First-principles data

r²SCAN+rVV10 run on freestanding (0001)-oriented α-Al₂O₃ (corundum structure, R3̄c) film 7 cation layers thick, 2×2 surface cell of 78 Å² with 1 In on Al sites in the second cation layer from the surface, unterminated, Miller indices referred to a 4.8 × 4.8 × 13.0 Å cell (remark: not checked against measurements) finished: mean effective co-ordination number of indium = 6.0, average In bond length = 2.094 Å, mean net atomic charge of In from Bader analysis = 1.97 e, average change in host bond vectors far from the dopant sites = 0.00 Å